{"formula": "ordered PbGe0.5Si1.5C3", "sg": "P31m, trigonal", "xc": "DFT-PBE", "energy of mixing ΔE_mix (reference states: GeSiC2 and PbSiC2, both in space group P3m1) [meV per atom]": -2.366, "hole effective mass mh* harmonically averaged over directions [m_e]": 0.469}